Relaxed structures from a DFT study of interstitial O near the interface of amorphous Al2O3 on amorphous In3GaZn2O8

They can include metastable forms and reference structures, such as a clean host or a free molecule. Learned potentials proposed many of the starting structures, and made any amorphous part.

A periodic cell (Al52Ga10In30O159Zn20, charge +1, net moment 1 μB), relaxed in HSE06:
271
Lattice="11 0 0 0 11 0 0 0 26.1985" pbc="T T T"
O 7.556 9.466 0.247
O 0.346 10.053 0.211
In 8.255 3.53 0.399
O 5.531 7.168 0.583
In 2.589 3.74 0.655
Zn 6.964 0.23 0.816
Zn 3.636 0.326 0.783
O 9.256 5.175 1.015
Ga 5.746 5.292 1.042
O 6.015 3.201 1.142
In 3.475 7.456 1.103
O 1.328 7.705 1.147
In 9.398 9.089 1.081
O 3.876 5.213 1.411
In 0.116 6.006 1.422
Zn 0.064 2.425 1.618
O 9.195 2.258 1.707
O 3.283 9.659 1.749
O 3.314 2.033 1.917
Zn 1.347 9.707 1.953
O 1.058 3.981 2.273
O 5.862 0.133 2.423
O 9.463 7.49 2.404
O 0.87 0.792 2.556
O 8.857 10.507 2.562
O 6.537 5.669 2.742
Zn 8.473 5.732 2.712
In 5.369 2.132 2.769
O 3.927 7.247 3.158
Zn 4.115 5.16 3.411
Ga 10.332 0.09 3.479
Ga 2.351 1.53 3.463
Zn 8.878 2.708 3.537
O 0.567 6.499 3.619
O 0.247 9.439 3.625
In 4.256 9.428 3.588
O 7.167 1.957 3.95
O 9.44 4.493 4.012
Ga 10.197 7.733 4.111
In 7.25 10.692 4.138
O 4.727 3.5 4.18
O 6.135 8.921 4.181
O 3.502 0.323 4.284
In 0.643 4.429 4.312
Zn 2.317 7.089 4.29
O 10.044 1.469 4.606
In 6.412 6.894 4.566
O 2.661 5.258 4.83
O 1.767 2.57 4.868
O 8.527 7.129 4.992
O 2.938 8.68 5.232
Zn 1.181 9.477 5.369
In 6.307 2.876 5.611
O 8.795 10.156 5.581
O 6.84 4.99 5.669
O 10.815 8.106 5.894
Zn 4.31 0.501 6.029
O 6.326 0.479 5.974
In 8.944 4.987 6.036
In 3.12 3.859 6.19
O 0.087 4.84 6.29
O 5.187 6.965 6.286
In 9.134 1.035 6.455
Zn 1.153 1.571 6.49
O 4.514 2.378 6.599
O 8.119 2.943 6.731
In 8.836 8.397 6.812
O 1.185 10.64 6.854
Zn 0.353 6.569 7.042
In 3.877 8.254 7.124
Zn 5.846 5.465 7.298
O 10.6 1.934 7.511
O 9.329 6.426 7.627
O 4.291 10.291 7.601
O 2.112 2.812 7.716
O 1.761 7.757 7.854
O 7.172 8.755 8.007
In 6.414 10.757 7.982
O 4.163 4.697 8.063
Ga 0.911 9.465 8.201
O 8.332 0.551 8.363
In 3.986 2.528 8.678
In 7.767 2.754 8.823
O 10.164 9.172 8.815
O 5.935 1.706 8.902
O 6.816 4.794 8.902
In 0.36 2.987 9.063
Zn 8.619 5.58 9.218
O 4.338 8.051 9.247
O 9.432 3.824 9.669
Zn 2.245 7.491 9.778
O 1.795 9.656 9.818
In 3.917 10.126 9.826
In 6.53 8.173 9.899
O 3.225 1.087 9.991
In 4.831 5.161 10.022
In 9.268 0.047 10.116
O 6.021 10.205 10.182
Ga 10.129 8.043 10.333
O 10.82 1.334 10.384
O 1.797 3.713 10.351
O 8.482 7.184 10.396
O 0.51 6.917 10.643
Zn 1.466 0.424 10.662
O 4.607 3.23 10.702
Zn 5.961 1.634 10.907
O 7.962 1.634 10.857
O 3.175 6.262 10.984
O 5.977 6.489 11.111
Ga 2.962 2.729 11.517
O 9.808 9.499 11.524
In 9.258 2.903 11.796
In 1.408 5.276 11.782
O 3.651 9.548 11.992
Zn 7.838 6.329 12.081
In 4.392 7.492 12.167
O 2.072 1.285 12.31
O 10.848 3.962 12.384
O 7.945 4.48 12.543
O 6.14 8.566 12.586
O 5.329 1.232 12.688
Zn 5.459 10.353 12.732
O 2.863 4.062 12.803
O 10.026 1.395 13.348
Ga 9.834 8.956 13.288
O 8.604 7.569 13.488
Ga 0.847 1.429 13.625
In 2.414 9.462 13.639
O 0.54 8.43 13.843
O 3.334 7.501 13.905
O 0.864 5.661 13.962
Al 10.96 4.189 14.099
Ga 5.868 2.062 14.201
O 5.664 3.91 14.246
Al 7.532 4.19 14.225
Zn 3.787 4.398 14.349
O 7.672 2.403 14.464
In 6.965 8.413 14.46
O 1.395 10.974 14.619
O 0.948 2.889 14.736
O 6.322 10.354 14.677
O 9.391 9.908 14.85
O 9.434 4.476 14.931
Al 0.735 7.046 14.927
In 9.115 1.1 15.222
O 7.285 5.698 15.295
Al 3.613 7.585 15.697
O 3.112 9.344 15.69
O 5.201 1.517 15.891
O 4.018 5.745 15.868
Al 8.982 5.891 15.889
O 10.159 7.251 15.852
O 5.554 7.608 15.865
O 1.925 6.884 16.194
Al 10.102 9.017 16.188
Al 6.112 0.016 16.274
O 3.017 3.522 16.273
Al 5.755 5.727 16.296
Al 1.962 10.556 16.299
Al 1.223 2.655 16.496
O 10.386 2.076 16.682
Al 2.376 5.185 16.704
O 7.757 8.35 16.746
O 7.778 0.424 16.764
O 2.09 1.186 16.915
Al 4.523 2.811 16.945
O 0.671 4.327 17.048
O 0.467 9.737 16.963
O 5.753 4.098 17.15
O 8.668 9.026 17.381
O 5.424 9.848 17.396
Al 9.76 3.546 17.452
O 8.862 5.121 17.468
Al 6.022 8.091 17.609
O 8.039 2.859 17.881
O 6.524 6.319 17.934
O 4.065 7.778 17.987
Al 7.243 4.43 18.105
O 2.624 10.309 18.221
Al 7.906 1.192 18.356
O 2.587 5.331 18.449
O 4.228 2.036 18.476
Al 4.082 9.483 18.457
Al 0.925 9.647 18.734
Al 2.549 1.187 18.764
O 1.437 2.618 18.848
Al 2.822 6.964 18.993
Al 1.135 4.406 19.101
O 6.465 0.574 19.177
O 10.194 3.51 19.211
O 1.441 8.008 19.151
O 6.658 8.468 19.26
O 9.35 0.873 19.35
O 0.047 5.775 19.425
O 10.291 9.122 19.359
O 0.837 0.259 19.584
Al 10.896 1.876 19.572
Al 7.202 6.781 19.691
O 7.508 4.787 19.847
Al 10.712 7.451 19.912
Al 5.098 1.556 19.995
Al 9.439 5.075 19.963
O 8.932 6.85 19.968
O 4.502 9.415 20.207
Al 6.361 9.98 20.315
Al 9.506 10.364 20.28
O 3.373 0.919 20.431
O 3.476 6.781 20.602
O 1.839 4.36 20.925
O 5.951 6.396 20.914
O 5.938 2.861 20.972
O 7.981 10.152 21.028
O 0.434 1.94 21.304
O 5.593 0.397 21.409
Al 6.129 4.651 21.359
Al 4.85 7.774 21.362
Al 0.945 0.231 21.513
Al 3.783 10.517 21.527
O 9.837 4.682 21.636
O 0.173 7.437 21.622
O 2.059 9.859 21.561
Al 2.95 5.519 21.699
O 10.39 10.47 21.775
O 6.165 8.821 21.99
Al 1.371 3.133 22.106
O 4.361 4.572 22.235
Al 6.527 1.706 22.319
Al 1.698 8.185 22.414
Al 0.114 5.782 22.544
O 3.61 8.323 22.599
O 8.183 2.316 22.7
Al 7.564 9.598 22.655
O 7.184 4.864 22.848
O 1.889 6.335 22.84
O 2.747 2.434 23.028
Al 8.832 4.133 22.995
O 0.627 4.078 23.344
O 3.978 10.951 23.313
O 1.018 0.436 23.454
Al 4.142 3.392 23.533
O 8.971 8.912 23.476
Al 10.434 10.014 23.459
O 7.043 0.1 23.559
O 5.587 2.386 23.695
O 9.796 5.905 23.765
Al 2.645 0.882 23.912
O 0.727 8.82 23.869
O 5 6.483 24.017
Al 6.529 5.782 24.236
Al 4.122 7.934 24.226
Al 8.559 1.533 24.27
Al 5.423 10.825 24.345
Al 9.222 7.392 24.425
O 9.831 0.334 24.586
O 9.349 3.372 24.612
O 7.528 7.131 24.843
O 5.365 9.123 24.819
Al 0.079 3.837 24.979
O 4.008 3.377 25.309
Al 0.531 0.596 25.381
O 2.795 8.049 25.355
O 2.347 0.607 25.579
O 7.463 1.8 25.649
Al 5.69 2.581 25.599
O 6.574 4.635 25.581
Al 0.996 8.404 25.631
O 5.197 0.766 25.835
O 10.239 7.776 25.798
Al 6.519 8.224 25.82
O 0.461 2.32 25.861
O 1.028 4.93 25.981

A periodic cell (Al52Ga10In30O159Zn20), relaxed in HSE06:
271
Lattice="11 0 0 0 11 0 0 0 26.1985" pbc="T T T"
O 7.542 9.46 0.242
O 0.331 10.051 0.202
In 8.25 3.515 0.395
O 5.537 7.183 0.618
In 2.591 3.744 0.658
Zn 6.93 0.219 0.796
Zn 3.605 0.328 0.768
O 9.254 5.157 1.027
Ga 5.749 5.299 1.043
O 6.001 3.181 1.134
In 3.468 7.46 1.095
O 1.312 7.703 1.135
In 9.385 9.077 1.076
O 3.879 5.215 1.416
In 0.11 5.997 1.415
Zn 0.065 2.403 1.608
O 9.193 2.249 1.709
O 3.274 9.664 1.748
O 3.309 2.022 1.922
Zn 1.335 9.7 1.949
O 1.06 3.964 2.27
O 5.869 0.12 2.429
O 9.472 7.479 2.404
O 0.875 0.784 2.573
O 8.871 10.48 2.586
Zn 8.481 5.712 2.727
In 5.372 2.119 2.771
O 6.54 5.66 2.75
O 3.915 7.257 3.151
Zn 4.138 5.162 3.42
Ga 10.342 0.073 3.503
Ga 2.36 1.521 3.482
Zn 8.888 2.69 3.544
O 0.578 6.488 3.612
O 0.267 9.428 3.645
In 4.263 9.424 3.584
O 7.171 1.945 3.954
O 9.453 4.476 4.025
Ga 10.213 7.724 4.115
O 4.745 3.494 4.181
O 6.142 8.923 4.198
In 7.269 10.688 4.16
O 3.527 0.322 4.297
In 0.66 4.421 4.311
Zn 2.321 7.085 4.299
O 10.04 1.454 4.623
In 6.445 6.894 4.579
O 2.679 5.25 4.831
O 1.779 2.561 4.891
O 8.55 7.131 5
O 2.942 8.677 5.245
Zn 1.189 9.476 5.409
In 6.319 2.87 5.619
O 8.816 10.156 5.617
O 6.872 4.982 5.672
O 10.837 8.09 5.901
Zn 4.347 0.48 6.047
O 6.364 0.483 6.007
In 8.973 4.96 6.059
In 3.124 3.865 6.217
O 0.121 4.853 6.285
O 5.184 6.928 6.264
In 9.164 1.03 6.502
Zn 1.167 1.585 6.54
O 4.52 2.37 6.604
O 8.117 2.934 6.756
In 8.878 8.389 6.843
O 1.143 10.649 6.895
Zn 0.376 6.568 7.068
In 3.897 8.225 7.128
Zn 5.88 5.46 7.305
O 10.595 2.069 7.48
O 9.349 6.401 7.641
O 4.343 10.251 7.595
O 2.132 2.824 7.768
O 1.777 7.751 7.885
O 7.194 8.727 8.006
In 6.465 10.74 8.014
O 4.177 4.698 8.055
Ga 0.919 9.46 8.25
O 8.382 0.552 8.428
In 4.022 2.507 8.689
O 10.179 9.135 8.836
O 5.973 1.708 8.932
In 7.794 2.772 8.854
O 6.831 4.806 8.91
In 0.37 3.016 9.105
O 4.395 7.985 9.223
Zn 8.627 5.6 9.252
O 9.442 3.851 9.737
Zn 2.213 7.503 9.838
In 3.969 10.054 9.835
O 3.311 1.006 9.922
In 6.557 8.132 9.908
O 1.832 9.624 9.854
In 4.768 5.227 10.01
In 9.281 0.109 10.238
O 6.073 10.165 10.193
O 10.921 1.296 10.31
O 1.726 3.831 10.433
O 8.482 7.184 10.438
Ga 10.111 8.082 10.402
Zn 1.581 0.458 10.647
O 4.563 3.273 10.697
O 0.482 6.944 10.705
Zn 5.947 1.638 10.914
O 7.979 1.712 10.898
O 3.156 6.316 11.048
O 5.975 6.462 11.131
Ga 2.938 2.916 11.566
O 9.779 9.528 11.585
In 9.215 3.03 11.873
In 1.341 5.386 11.934
O 3.714 9.523 12.012
Zn 7.836 6.399 12.176
O 2.147 1.408 12.278
In 4.445 7.455 12.273
O 10.786 4.069 12.546
O 5.42 1.199 12.689
O 7.974 4.562 12.714
O 6.223 8.497 12.651
Zn 5.508 10.298 12.745
O 2.867 4.197 12.874
O 10.075 1.406 13.207
Ga 9.87 8.988 13.388
Ga 0.89 1.51 13.566
O 8.673 7.573 13.554
In 2.438 9.432 13.65
O 0.581 8.42 13.793
O 3.402 7.527 14.005
O 0.825 5.737 14.103
Ga 5.935 2.057 14.188
O 5.693 3.877 14.278
Al 10.898 4.29 14.284
Al 7.555 4.229 14.394
Zn 3.855 4.465 14.395
O 7.739 2.41 14.515
O 1.355 10.998 14.524
In 7.023 8.394 14.57
O 6.234 10.323 14.669
O 0.887 2.902 14.762
O 9.332 9.978 14.888
In 9.279 1.128 15.111
Al 0.674 7.16 15.055
O 9.413 4.524 15.267
O 7.221 5.7 15.414
O 3.052 9.399 15.713
O 5.223 1.548 15.889
O 4.003 5.746 15.915
Al 3.604 7.631 15.857
O 10.196 7.372 15.993
O 5.54 7.647 15.955
Al 8.82 6.229 16.146
Al 1.797 10.542 16.235
Al 5.948 10.98 16.225
O 2.991 3.515 16.287
O 1.913 6.91 16.252
Al 5.703 5.808 16.432
Al 1.222 2.647 16.53
Al 9.619 9.115 16.477
O 7.734 0.429 16.641
O 8.017 8.115 16.564
O 10.362 2.068 16.678
Al 2.347 5.199 16.69
O 2.055 1.143 16.871
Al 4.51 2.836 16.947
O 0.297 9.768 16.929
O 0.637 4.341 17
O 5.709 4.13 17.23
Al 9.746 3.665 17.268
O 5.477 9.81 17.412
Al 6.459 8.194 17.503
O 8.538 10.513 17.468
O 8.821 5.214 17.641
O 8.038 2.85 17.797
O 3.829 7.755 17.878
O 6.505 6.366 18.004
Al 7.228 4.401 18.144
O 2.593 10.28 18.232
Al 7.985 1.19 18.381
O 4.205 1.991 18.436
O 2.516 5.314 18.443
Al 4.057 9.396 18.375
Al 2.527 1.136 18.715
Al 0.83 9.66 18.654
O 1.426 2.602 18.768
Al 2.66 6.975 18.945
O 6.485 0.612 19.137
O 10.213 3.55 19.113
Al 1.062 4.402 19.062
O 1.304 8.045 19.17
O 6.765 8.519 19.238
O 10.127 9.145 19.241
O 0.026 5.81 19.431
O 0.774 0.247 19.549
O 9.322 1.016 19.522
Al 10.884 1.92 19.545
Al 7.164 6.795 19.705
O 7.449 4.752 19.887
Al 9.409 5.079 19.883
Al 10.628 7.485 19.897
Al 5.08 1.556 19.955
O 8.885 6.842 20.007
O 4.507 9.39 20.145
Al 6.368 10.002 20.267
Al 9.477 10.409 20.261
O 3.337 0.923 20.407
O 3.4 6.809 20.539
O 1.808 4.344 20.892
O 5.896 6.411 20.902
O 5.883 2.855 20.969
O 7.962 10.2 21.039
O 0.456 1.937 21.271
Al 6.104 4.655 21.334
Al 4.794 7.796 21.294
O 5.564 0.39 21.36
Al 0.944 0.22 21.455
O 2.068 9.855 21.549
Al 3.78 10.525 21.471
O 9.805 4.669 21.582
Al 2.912 5.527 21.634
O 0.109 7.473 21.611
O 10.406 10.427 21.733
O 6.135 8.819 21.957
Al 1.362 3.135 22.091
O 4.323 4.597 22.217
Al 6.493 1.701 22.301
Al 1.667 8.179 22.378
Al 0.064 5.784 22.48
O 3.59 8.27 22.586
Al 7.527 9.597 22.634
O 8.149 2.318 22.687
O 7.15 4.865 22.839
O 1.836 6.326 22.78
O 2.733 2.443 23.029
Al 8.81 4.14 22.959
O 0.59 4.072 23.319
O 3.964 10.943 23.278
O 0.998 0.434 23.431
Al 10.418 10.008 23.422
O 6.995 0.097 23.538
Al 4.123 3.417 23.522
O 8.943 8.919 23.458
O 5.563 2.398 23.686
O 9.755 5.904 23.719
Al 2.629 0.873 23.876
O 0.711 8.819 23.855
O 4.963 6.436 24.112
Al 6.516 5.77 24.24
Al 4.099 7.904 24.213
Al 8.547 1.545 24.252
Al 5.39 10.805 24.327
Al 9.202 7.395 24.394
O 9.81 0.331 24.553
O 9.328 3.372 24.594
O 7.511 7.132 24.827
O 5.341 9.105 24.806
Al 0.066 3.822 24.958
Al 0.515 0.585 25.345
O 4 3.384 25.307
O 2.777 8.043 25.349
O 2.334 0.6 25.549
O 7.449 1.791 25.636
Al 5.673 2.568 25.587
O 6.59 4.64 25.599
Al 0.976 8.401 25.615
O 5.177 0.751 25.82
O 0.433 2.302 25.846
O 10.219 7.77 25.777
Al 6.503 8.218 25.811
O 1.015 4.91 25.973

A periodic cell (Al52Ga10In30O159Zn20), relaxed in HSE06:
271
Lattice="11 0 0 0 11 0 0 0 26.1985" pbc="T T T"
O 7.553 9.475 0.234
O 0.336 10.064 0.202
In 8.248 3.529 0.4
O 5.541 7.199 0.616
In 2.596 3.753 0.659
Zn 6.942 0.232 0.799
Zn 3.604 0.337 0.765
O 9.26 5.166 1.028
Ga 5.754 5.315 1.045
O 6.003 3.189 1.128
In 3.469 7.469 1.097
O 1.313 7.712 1.132
In 9.39 9.085 1.079
O 3.883 5.226 1.414
In 0.117 6.002 1.417
Zn 0.064 2.411 1.612
O 9.191 2.257 1.708
O 3.274 9.672 1.746
O 3.306 2.028 1.917
Zn 1.336 9.709 1.956
O 1.061 3.974 2.265
O 5.873 0.127 2.422
O 9.477 7.486 2.401
O 0.873 0.791 2.575
O 8.872 10.489 2.584
O 6.545 5.67 2.748
Zn 8.487 5.72 2.732
In 5.375 2.124 2.767
O 3.911 7.262 3.151
Zn 4.136 5.165 3.423
Ga 10.341 0.077 3.509
Ga 2.361 1.528 3.484
Zn 8.885 2.691 3.548
O 0.579 6.491 3.61
O 0.267 9.433 3.647
In 4.258 9.427 3.589
O 7.17 1.947 3.958
O 9.453 4.477 4.027
Ga 10.212 7.726 4.116
O 4.75 3.497 4.17
O 6.14 8.925 4.193
In 7.266 10.692 4.163
O 3.526 0.326 4.295
In 0.659 4.423 4.311
Zn 2.321 7.086 4.306
O 10.036 1.457 4.628
In 6.445 6.898 4.584
O 2.679 5.25 4.833
O 1.774 2.565 4.892
O 8.55 7.133 4.994
O 2.937 8.682 5.246
Zn 1.184 9.478 5.415
In 6.309 2.874 5.621
O 8.813 10.158 5.616
O 6.87 4.986 5.674
O 10.835 8.089 5.902
O 6.356 0.485 6.007
Zn 4.338 0.488 6.05
In 8.97 4.951 6.065
In 3.103 3.879 6.242
O 0.123 4.853 6.283
O 5.172 6.926 6.259
In 9.154 1.03 6.507
Zn 1.157 1.587 6.544
O 4.507 2.379 6.602
O 8.105 2.933 6.762
In 8.877 8.386 6.845
O 1.131 10.649 6.901
Zn 0.369 6.566 7.075
In 3.891 8.227 7.131
Zn 5.87 5.461 7.307
O 10.585 2.071 7.483
O 9.343 6.392 7.641
O 4.331 10.257 7.597
O 2.119 2.816 7.777
O 1.772 7.748 7.885
O 7.184 8.721 7.988
In 6.457 10.738 8.013
O 4.167 4.7 8.059
Ga 0.911 9.455 8.255
O 8.373 0.548 8.433
In 4.01 2.5 8.692
O 10.172 9.123 8.841
O 5.963 1.703 8.933
In 7.784 2.767 8.867
O 6.818 4.809 8.914
In 0.344 2.996 9.128
O 4.391 7.984 9.217
Zn 8.628 5.587 9.261
O 9.421 3.835 9.755
Zn 2.209 7.492 9.839
In 3.967 10.053 9.841
O 3.297 1.006 9.942
In 6.553 8.12 9.89
O 1.829 9.614 9.855
In 4.767 5.218 10.02
In 9.255 0.089 10.247
O 6.077 10.152 10.182
O 10.896 1.273 10.324
O 1.721 3.804 10.43
O 8.478 7.18 10.434
Ga 10.112 8.072 10.414
Zn 1.559 0.435 10.656
O 4.556 3.263 10.692
O 0.477 6.92 10.698
Zn 5.929 1.641 10.921
O 7.957 1.691 10.916
O 3.156 6.306 11.044
O 5.976 6.467 11.136
Ga 2.931 2.873 11.565
O 9.79 9.521 11.596
In 9.178 2.98 11.946
In 1.338 5.349 11.92
O 3.721 9.514 11.997
Zn 7.843 6.399 12.181
O 2.095 1.392 12.283
In 4.447 7.446 12.275
O 10.773 4.025 12.555
O 5.362 1.199 12.686
O 7.959 4.564 12.726
O 6.204 8.51 12.679
Zn 5.515 10.309 12.758
O 2.872 4.172 12.854
O 10.019 1.381 13.309
Ga 9.895 8.981 13.407
O 8.684 7.575 13.537
Ga 0.84 1.492 13.583
In 2.45 9.426 13.628
O 0.609 8.39 13.768
O 3.386 7.517 13.994
O 0.861 5.691 14.081
Ga 5.921 2.003 14.206
O 5.656 3.836 14.28
Al 10.912 4.257 14.29
Al 7.482 4.196 14.378
Zn 3.823 4.422 14.401
O 7.726 2.402 14.483
O 1.371 10.981 14.503
In 7.055 8.459 14.563
O 6.357 10.426 14.657
O 0.92 2.889 14.772
Al 0.732 7.121 15.012
O 9.43 9.92 14.963
In 9.182 1.066 15.239
O 9.458 4.501 15.315
O 7.228 5.648 15.423
O 3.095 9.405 15.693
Al 3.625 7.639 15.84
O 5.245 1.541 15.923
O 4.008 5.748 15.895
O 5.548 7.644 15.939
O 10.251 7.285 15.956
Al 8.837 6.196 16.106
O 1.936 6.916 16.25
Al 1.848 10.556 16.18
Al 6.158 0.045 16.269
O 3.013 3.515 16.291
Al 5.703 5.822 16.413
Al 1.238 2.645 16.538
O 8.018 8.108 16.455
Al 9.767 8.961 16.489
O 10.397 2.085 16.717
Al 2.376 5.204 16.691
O 7.818 0.419 16.772
O 2.084 1.134 16.872
Al 4.542 2.847 16.944
O 0.423 9.728 16.937
O 0.678 4.355 17.012
Al 9.76 3.704 17.23
O 5.701 4.167 17.246
O 5.553 9.817 17.372
Al 6.513 8.204 17.47
O 8.866 5.27 17.66
O 8.035 2.946 17.769
O 3.84 7.779 17.877
O 6.543 6.381 17.992
Al 7.236 4.49 18.124
O 9.2 9.135 18.227
Al 7.909 1.288 18.299
O 2.702 10.315 18.276
O 2.544 5.332 18.447
Al 4.157 9.41 18.354
O 4.227 2.036 18.455
Al 1.009 9.7 18.624
Al 2.587 1.169 18.701
O 1.455 2.605 18.745
Al 2.684 6.994 18.94
Al 1.09 4.399 19.04
O 10.227 3.558 19.096
O 6.482 0.647 19.156
O 1.299 8.059 19.179
O 6.725 8.523 19.241
O 9.317 0.991 19.35
O 10.18 9.209 19.285
O 0.061 5.798 19.44
O 0.783 0.243 19.526
Al 10.895 1.921 19.456
Al 7.19 6.823 19.707
O 7.472 4.795 19.884
Al 9.42 5.082 19.856
Al 10.679 7.433 19.925
Al 5.089 1.591 19.974
O 8.926 6.879 20
O 4.524 9.417 20.153
Al 6.367 10.022 20.269
Al 9.451 10.528 20.283
O 3.334 0.963 20.427
O 3.408 6.832 20.541
O 1.828 4.343 20.88
O 5.913 6.432 20.904
O 5.907 2.881 20.977
O 7.961 10.235 21.043
O 0.439 1.948 21.216
Al 6.121 4.679 21.335
Al 4.81 7.816 21.291
Al 0.971 0.244 21.427
O 5.567 0.415 21.372
O 2.079 9.863 21.529
Al 3.79 10.55 21.468
O 9.81 4.693 21.57
Al 2.924 5.531 21.622
O 0.129 7.495 21.622
O 10.424 10.445 21.704
O 6.152 8.836 21.959
Al 1.352 3.133 22.065
O 4.337 4.613 22.212
Al 6.501 1.722 22.31
Al 1.696 8.191 22.386
Al 0.077 5.785 22.485
O 3.603 8.283 22.59
Al 7.534 9.616 22.644
O 8.165 2.325 22.681
O 7.164 4.88 22.841
O 1.847 6.327 22.773
O 2.73 2.461 23.018
Al 8.824 4.159 22.954
O 0.583 4.067 23.305
O 3.964 10.955 23.276
O 1.003 0.454 23.399
O 8.965 8.94 23.439
Al 10.443 10.033 23.406
O 6.999 0.111 23.542
Al 4.124 3.433 23.518
O 5.567 2.417 23.687
O 9.766 5.92 23.715
O 0.732 8.843 23.85
Al 2.63 0.891 23.865
O 4.973 6.445 24.111
Al 6.527 5.785 24.242
Al 4.11 7.912 24.217
Al 8.562 1.569 24.255
Al 5.391 10.817 24.327
Al 9.212 7.415 24.384
O 9.825 0.348 24.539
O 9.332 3.386 24.591
O 7.52 7.156 24.816
O 5.347 9.117 24.805
Al 0.073 3.828 24.954
O 3.999 3.393 25.302
O 2.782 8.049 25.347
Al 0.518 0.596 25.351
O 2.334 0.606 25.536
O 7.454 1.804 25.633
Al 5.672 2.575 25.587
O 6.601 4.662 25.605
Al 0.983 8.416 25.614
O 5.177 0.763 25.818
O 0.433 2.311 25.846
O 10.226 7.789 25.767
Al 6.51 8.233 25.811
O 1.021 4.918 25.965
